vdW-DF predicts that cubic ReO3 in Pm-3m (at 3 GPa) has a calculated band-gap energy of 0.00 eV. In the lab, ReO3 (Pm-3m) at ambient pressure shows a band gap of 0 eV (metallic, no gap).